First-principles data

With LDA, we obtain for CuAgO2 (#12) a DOS near E_F (about ±0.2 eV) of 0.340 states/eV per atom and a Fermi-surface average of v_F of 2.253 10⁵ m/s.

Calculations on Cs4Mg2SnSi (Amm2) with HSE06 yield a V/N of 45.5 Å3/atom.

With PBEsol, we obtain for InCrCu2O4 (#12) (remark: not the ground state) a calculated energy gap of 0.56 eV.

Calculations on InGa2Al3Sb6 (P3m1) with HSE06 yield a calculated energy gap of 0.77 eV.